Computed values

GaN(0001) with 3 Cl per 4 outermost Ga atoms, reaction Ga* + Cl* + C2H6(g) → Ga(C2H5)* + HCl(g) at a top Ga atom (originally bonded to 3 N and 2 Cl), 1.05 nm² slab cell
functional: RPBE//r2SCAN+rVV10
remark: not checked against measurements; the polar slab has an unscreened field
reaction energy of the ligand's uptake: 1.77 eV